DFT results

formula; space group; case; functional; separation of the aluminum–arsenic neighbours most extended by the load when sheared to 38.5% strain [Å]; separation of the aluminum–arsenic neighbours most extended by the load when sheared to 42% strain [Å]; separation of the aluminum–arsenic neighbours most extended by the load when sheared to 45.5% strain [Å]; separation of the aluminum–arsenic neighbours most extended by the load when sheared to 49% strain [Å]
AlAs; F-43m; in shear on (111) along [11-2], other stresses relaxed; r²SCAN; 2.532; 2.540; 2.549; 2.558